Formula & Space group & Case & Method & Remark & Result & experiment \\
\hline
Si2O3I2 & P321 & - & the RPA on formation and cohesion (on r2SCAN's orbitals) & - & formation energy in the random phase approximation -2.08 eV atom⁻¹; cohesive energy E_coh from ACFDT-RPA 4.74 eV atom⁻¹ & - \\
SrLa2MnO6 & P21/m & - & HSE06 & - & calculated energy gap 2.58 eV & - \\
AgHg2BSe4 & I-4 & - & r2SCAN+rVV10 & - & volume 23.7 A^3/atom & - \\
Si2O3NH & P21 & - & r2SCAN+rVV10 & - & net magnetic moment μ 0.00 μ_B/atom & - \\
Sc6RuTe2 & P-62m & - & r2SCAN & - & crystal density 5.23 g/cm^3; formation energy with respect to competing phases -8 meV/atom; E_coh 4.68 eV atom⁻¹; N(E_F) 0.96 per eV per atom & - \\
InTa2N2 & Amm2 & - & r2SCAN & - & E_f -1.03 eV atom⁻¹ & - \\
Zn2InAsN4 & Pc & - & r2SCAN & - & E_f -0.12 eV atom⁻¹ & - \\
Ba4Sb2O9 & P21/c & start: r²SCAN & G₀W₀@r2SCAN & - & minimum direct gap from r²SCAN-based G₀W₀ 4.25 eV; energy difference between the lowest direct and fundamental quasiparticle gaps (G₀W₀, r²SCAN starting point) 0.00 eV & - \\
ZnWO3 & Fddd & - & r2SCAN+U & - & compression modulus 162 GPa & - \\
Ca(ClO4)2 & P-3 & - & r2SCAN & - & crystal density 2.26 g/cm^3; formation energy with respect to competing phases 103 meV/atom; E_coh 3.16 eV atom⁻¹ & Ca(ClO4)2 (Pbca): density 2.65 g/cm³ (298 K) \\
K4MnGa3O8(OH)4 & P1 & - & r2SCAN & - & crystal density 3.07 g/cm^3; formation energy with respect to competing phases 38 meV/atom; E_coh 4.11 eV atom⁻¹ & - \\
TaFe4Si & P63mc & - & r2SCAN & - & E_f -0.26 eV atom⁻¹ & - \\
TiMnFeAl (210) surface & F-43m & - & r2SCAN & - & work function Φ 3.99 eV & - \\
PtIn4 & R-3m & - & r2SCAN & - & volume 24.5 A^3/atom & - \\
Co4Mn4Al3SiP4N16 & P-4 & - & r2SCAN & - & maximum local magnetic moment 3.80 Bohr magnetons; magnetisation μ_0M 0.32 T; abs(P(E_F)) 100 %; energy by which FM order is favored over the best competing order -219 meV per magnetic atom & - \\
Mg2AsN3 & Cmc21 & - & AFQMC on cohesion (with the RPA's size correction) & - & E_coh (AFQMC) 4.14 eV atom⁻¹; correlation fraction of the cohesive energy (E_coh^corr/E_coh) 50 % & - \\
GeSi2O2 & P2221 & no spin & r2SCAN & - & volume 16.6 A^3/atom & - \\
AgI & Fm-3m & - & r2SCAN & - & relative energy of the sphalerite-type modification -37 meV/atom & - \\
ScCoPdSn (113) surface & P4/nmm & - & PBEsol & - & work function Φ 3.98 eV & - \\
FeGe2 & Fm-3m & - & r2SCAN & - & modulus of elasticity in shear 26 GPa; Young's modulus E 71 GPa & - \\
YMn2Cm2O4NBr2 & P-4m2 & - & r2SCAN & - & E_f -2.45 eV atom⁻¹ & - \\
Fe2CoPt & P4/mmm & - & r2SCAN & - & volume 12.7 A^3/atom & - \\
VO & P2/c & - & r2SCAN+U & - & compression modulus 182 GPa & - \\
V4SiAs4 & P4/mcc & - & r2SCAN+rVV10 & - & net magnetic moment μ 0.00 μ_B/atom & - \\
Ni9Ge & P4/mmm & - & r2SCAN & the magnetic order is undecided & net magnetic moment μ 0.00 μ_B/atom & - \\
SiB2CS2 & R-3m & - & the RPA on formation and cohesion (on r2SCAN's orbitals) & - & cohesive energy E_coh from ACFDT-RPA 5.15 eV atom⁻¹; formation energy in the random phase approximation -0.44 eV atom⁻¹ & - \\
Fe2Pt5Al & P4/mmm & - & r2SCAN & - & crystal density 16.07 g/cm^3; formation energy with respect to competing phases 42 meV/atom; E_coh 5.65 eV atom⁻¹ & - \\
MnN & P63mc & - & r2SCAN & - & E_f -0.41 eV atom⁻¹ & - \\
RbCeHgO3 & C2/m & - & r2SCAN & - & net magnetic moment μ 0.00 μ_B/atom & - \\
Cu3WO5 & P21/m & - & r2SCAN+U & - & maximum local magnetic moment 0.56 Bohr magnetons; magnetisation μ_0M 0.00 T; energy by which FM order is favored over the best competing order -28 meV per magnetic atom & - \\
Co3In3P4 & Fm-3m & - & r2SCAN+rVV10 & - & E_f -0.12 eV atom⁻¹ & - \\
Sn3O4 & P42/mbc & - & r2SCAN+rVV10 & - & E_f -1.63 eV atom⁻¹ & - \\